Within LAK on r2SCAN geometries, an O atom (bonded to 3 In and 1 Ga at 1.89 to 2.40 Å) in amorphous mixed oxide of indium, gallium and zinc in the atomic proportions 4:1:1 (quenched, defect-free, sample ID 4) (remark: such values missed their lab check; a learned potential made the glass) is found to have a quadrupole coupling C_Q of ¹⁷O of -1.72 MHz.

Within HSE06 on r2SCAN geometries, an O atom (bonded to 1 In and 2 Ga; 3.22 Å from the defect) at an O vacancy (charge 0; the missing O was bonded to 3 In; nearest metals In at 1.9 Å, In at 2.0 Å, In at 2.1 Å, Zn at 2.9 Å and Ga at 3.4 Å) in a-InGaZnO4 obtained at a quenching rate of 3 K ps⁻¹ (remark: such values missed their lab check; a learned potential made the glass) is found to have a quadrupole coupling C_Q of ¹⁷O of 5.53 MHz.

Within HSE06 on r2SCAN geometries, an O atom (bonded to 2 In and 1 Ga; 3.58 Å from the defect) at interstitial H (charge -1; as a hydroxyl; nearest metals Ga at 2.4 Å, In at 2.4 Å, Ga at 2.4 Å, In at 2.7 Å and Ga at 2.7 Å) in amorphous In-Ga-O with In:Ga = 2:1 (remark: such values missed their lab check; a learned potential made the glass; the structure isn't a minimum in HSE06; metals trap two of the electrons, and in HSE06 such forms are almost never as stable as charge +1) is found to have a quadrupole coupling C_Q of ¹⁷O of 4.47 MHz.

Within HSE06 on r2SCAN geometries, an O atom (bonded to 3 In and 1 Zn; 1.85 Å from the defect) at interstitial H (charge +1; as a hydroxyl; nearest metals In at 2.4 Å, Zn at 2.5 Å, In at 2.6 Å, Zn at 2.9 Å and In at 3.2 Å) in amorphous In-Zn oxide (In:Zn = 5:1) (remark: such values missed their lab check; a learned potential made the glass) is found to have a quadrupole coupling C_Q of ¹⁷O of 1.68 MHz.

An O atom (neighbours Ga at 1.81 Å (which has 4 O), Ga at 1.86 Å (4 O), In at 2.15 Å (6 O); 3.2 Å from the defect) at an O vacancy holding one H (charge +1; as H on metal; the missing O was bonded to 1 In and 2 Ga; nearest metals Ga at 1.7 Å, In at 2.2 Å, Ga at 2.8 Å, In at 3.4 Å and Ga at 3.6 Å) in amorphous In-Ga-O with In:Ga = 1:1 was studied in HSE06 on r2SCAN geometries (remark: such values missed their lab check; a learned potential made the glass; includes a lasting rearrangement of the glass), where its quadrupole coupling C_Q of ¹⁷O equals 4.60 MHz and its field-gradient asymmetry η equals 0.41.

An O atom (bonded to 1 In, 2 Ga and 1 Zn; 3.17 Å from the defect) at an O vacancy (charge 0; the missing O was bonded to 1 Ga and 3 Zn; nearest metals Zn at 1.5 Å, Zn at 1.6 Å, Zn at 1.6 Å, Ga at 2.7 Å and In at 3.5 Å) in amorphous In-Ga-Zn oxide (In:Ga:Zn = 1:2:1) was studied in r2SCAN (remark: such values missed their lab check; a learned potential made the glass), where its quadrupole coupling C_Q of ¹⁷O equals -1.52 MHz and its field-gradient asymmetry η equals 0.43.

Within r2SCAN, an O atom (bonded to 3 In and 1 Ga; to 2 In and 1 Ga without the defect; 3.21 Å from the defect) at an O vacancy holding one H (charge -1; as H on metal; the missing O was bonded to 2 In and 1 Ga; nearest metals In at 2.0 Å, In at 2.0 Å, In at 3.4 Å, In at 3.4 Å and In at 3.5 Å) in amorphous In-Ga-O with In:Ga = 3:1 (remark: such values missed their lab check; a learned potential made the glass; metals trap two of the electrons, and in HSE06 such forms are almost never as stable as charge +1) is found to have a quadrupole coupling C_Q of ¹⁷O of -2.56 MHz and a field-gradient asymmetry η of 0.85.

An O atom (bonded to 3 In at 2.02 to 2.09 Å) in amorphous In-Ga-Zn oxide (In:Ga:Zn = 10:1:1) (defect-free, quenched sample 4) was studied in HSE06 on r2SCAN geometries (remark: such values missed their lab check; a learned potential made the glass), where its quadrupole coupling C_Q of ¹⁷O equals 5.09 MHz.

An O atom (bonded to 1 In and 2 Ga; to 2 In and 2 Ga without the defect; 2.37 Å from the defect) at an O vacancy holding one H (charge +1; as H on metal; the missing O was bonded to 2 In and 1 Ga; nearest metals Ga at 1.7 Å, In at 2.1 Å, In at 3.3 Å, In at 3.5 Å and Ga at 3.6 Å) in amorphous In-Ga-Zn oxide (In:Ga:Zn = 2:3:1) was studied in HSE06 on r2SCAN geometries (remark: such values missed their lab check; a learned potential made the glass), where its quadrupole coupling C_Q of ¹⁷O equals -2.59 MHz.

An O atom (bonded to 1 In and 3 Zn at 1.97 to 2.17 Å) in amorphous In-Ga-Zn oxide (In:Ga:Zn = 3:1:2) (defect-free, quenched sample 5) was studied in r2SCAN (remark: such values missed their lab check; a learned potential made the glass), where its quadrupole coupling C_Q of ¹⁷O equals 1.73 MHz and its field-gradient asymmetry η equals 0.64.

An O atom (bonded to 1 In, 1 Ga and 1 Zn; 3.24 Å from the defect) at interstitial H (charge +1; as a hydroxyl; nearest metals In at 2.4 Å, In at 2.5 Å, Ga at 2.6 Å, In at 2.8 Å and In at 3.0 Å) in amorphous In-Ga-Zn oxide (In:Ga:Zn = 2:1:1) was studied in LAK on r2SCAN geometries (remark: such values missed their lab check; a learned potential made the glass), where its quadrupole coupling C_Q of ¹⁷O equals 4.13 MHz.

Within LAK on r2SCAN geometries, an O atom (bonded to 4 In; 2.69 Å from the defect) at an O vacancy (charge +2; the missing O was bonded to 3 In; nearest metals In at 2.1 Å, In at 2.6 Å, In at 3.4 Å, In at 3.5 Å and In at 3.5 Å) in amorphous In-Zn-O with In:Zn = 2:1 (remark: such values missed their lab check; a learned potential made the glass) is found to have a quadrupole coupling C_Q of ¹⁷O of -3.63 MHz.

An O atom (bonded to 2 In and 1 Zn; 2.84 Å from the defect) at interstitial H (charge -1; as H on metal; nearest metals Zn at 1.7 Å, In at 1.8 Å, In at 3.1 Å, Zn at 3.1 Å and In at 3.3 Å) in amorphous In-Zn-O with In:Zn = 1:1 was studied in LAK on r2SCAN geometries (remark: such values missed their lab check; a learned potential made the glass; usually not the lowest form at this charge; includes a lasting rearrangement of the glass), where its quadrupole coupling C_Q of ¹⁷O equals 5.13 MHz.

An O atom (bonded to 1 Ga and 2 Zn; 2.69 Å from the defect) at an O vacancy (charge 0; the missing O was bonded to 1 In and 3 Zn; nearest metals Zn at 1.5 Å, Zn at 1.7 Å, Zn at 1.8 Å, In at 2.3 Å and Zn at 3.3 Å) in amorphous mixed oxide of indium, gallium and zinc in the atomic proportions 1:1:4 was studied in HSE06 on r2SCAN geometries (remark: such values missed their lab check; a learned potential made the glass), where its quadrupole coupling C_Q of ¹⁷O equals 5.22 MHz.

An O atom (bonded to 3 In; 2.70 Å from the defect) at interstitial H (charge -1; as H on metal; nearest metals In at 1.8 Å, In at 2.2 Å, In at 2.8 Å, In at 3.4 Å and In at 3.5 Å) in a-In2O3 was studied in HSE06 on r2SCAN geometries (remark: such values missed their lab check; a learned potential made the glass; usually not the lowest form at this charge), where its quadrupole coupling C_Q of ¹⁷O equals 4.17 MHz.

An O atom (bonded to 2 Ga and 1 Zn; 3.27 Å from the defect) at an O vacancy (charge +2; the missing O was bonded to 1 Ga and 2 Zn; nearest metals Ga at 1.8 Å, Zn at 2.1 Å, Zn at 2.2 Å, Ga at 3.2 Å and Zn at 3.5 Å) in amorphous Ga-Zn-O with Ga:Zn = 1:1 was studied in HSE06 on r2SCAN geometries (remark: such values missed their lab check; a learned potential made the glass; the sign means little, as η is near 1), where its quadrupole coupling C_Q of ¹⁷O equals -5.05 MHz.

Within HSE06 on r2SCAN geometries, an O atom (bonded to 4 Zn; 3.66 Å from the defect) at an O vacancy holding one H (charge -1; as H on metal; the missing O was bonded to 2 Ga and 2 Zn; nearest metals Ga at 1.8 Å, Ga at 2.2 Å, Zn at 2.4 Å, Zn at 2.6 Å and Zn at 2.9 Å) in amorphous mixed oxide of indium, gallium and zinc in the atomic proportions 1:3:6 (remark: such values missed their lab check; a learned potential made the glass; metals trap two of the electrons, and in HSE06 such forms are almost never as stable as charge +1) is found to have a quadrupole coupling C_Q of ¹⁷O of -1.73 MHz.

Within HSE06 on r2SCAN geometries, an O atom (bonded to 1 In and 2 Ga at 1.82 to 2.13 Å) in amorphous mixed oxide of indium, gallium and zinc in the atomic proportions 3:1:1 (quenched, defect-free, sample ID 1) (remark: such values missed their lab check; a learned potential made the glass) is found to have a quadrupole coupling C_Q of ¹⁷O of 3.97 MHz.

Within LAK on r2SCAN geometries, an O atom (bonded to 1 Ga and 2 Zn; 2.96 Å from the defect) at an O vacancy holding one H (charge -1; as H on metal; the missing O was bonded to 1 Ga and 2 Zn; nearest metals Ga at 1.8 Å, Zn at 2.0 Å, Zn at 2.6 Å, Zn at 3.2 Å and Zn at 3.7 Å) in amorphous mixed oxide of indium, gallium and zinc in the atomic proportions 1:1:2 (remark: such values missed their lab check; a learned potential made the glass; it may ionize in a larger cell; metals trap two of the electrons, and in HSE06 such forms are almost never as stable as charge +1; includes a lasting rearrangement of the glass) is found to have a quadrupole coupling C_Q of ¹⁷O of 4.42 MHz.

Within LAK on r2SCAN geometries, an O atom (bonded to 1 In and 3 Zn; 3.53 Å from the defect) at interstitial H (charge +1; as a hydroxyl; nearest metals Zn at 2.5 Å, Zn at 2.5 Å, In at 2.7 Å, In at 2.9 Å and Zn at 3.1 Å) in amorphous In-Zn-O with In:Zn = 1:2 (remark: such values missed their lab check; a learned potential made the glass; includes a lasting rearrangement of the glass) is found to have a quadrupole coupling C_Q of ¹⁷O of -3.12 MHz.

Within HSE06 on r2SCAN geometries, an O atom (bonded to 1 In and 2 Ga at 1.83 to 2.23 Å) in amorphous In-Ga-O with In:Ga = 1:5 (quenched, defect-free, sample ID 2) (remark: such values missed their lab check; a learned potential made the glass) is found to have a quadrupole coupling C_Q of ¹⁷O of 4.86 MHz.

Within r2SCAN, an O atom (neighbours Zn at 1.93 Å (which has 4 O), Zn at 1.94 Å (4 O), Zn at 1.97 Å (4 O), Zn at 1.97 Å (4 O); 2.82 Å from the defect) at an O vacancy (charge 0; the missing O was bonded to 1 In and 3 Zn; nearest metals Zn at 1.7 Å, In at 1.9 Å, Zn at 2.1 Å, Zn at 2.4 Å and Zn at 3.2 Å) in amorphous In-Zn oxide (In:Zn = 1:3) (remark: such values missed their lab check; a learned potential made the glass; it may ionize in a larger cell; the sign means little, as η is near 1) is found to have a quadrupole coupling C_Q of ¹⁷O of -2.54 MHz and a field-gradient asymmetry η of 0.92.

Within LAK on r2SCAN geometries, an O atom (bonded to 2 In and 2 Zn; to 3 In and 1 Zn without the defect; 1.59 Å from the defect) at an O vacancy holding one H (charge +1; as H on metal; the missing O was bonded to 3 In and 1 Zn; nearest metals Zn at 1.6 Å, In at 2.1 Å, In at 2.6 Å, Zn at 3.0 Å and In at 3.0 Å) in amorphous mixed oxide of indium, gallium and zinc in the atomic proportions 5:1:3 (remark: such values missed their lab check; a learned potential made the glass) is found to have a quadrupole coupling C_Q of ¹⁷O of 3.78 MHz.

Within HSE06 on r2SCAN geometries, an O atom (bonded to 3 In at 2.07 to 2.11 Å) in amorphous mixed oxide of indium, gallium and zinc in the atomic proportions 2:2:1 (quenched, defect-free, sample ID 6) (remark: such values missed their lab check; a learned potential made the glass) is found to have a quadrupole coupling C_Q of ¹⁷O of 5.48 MHz.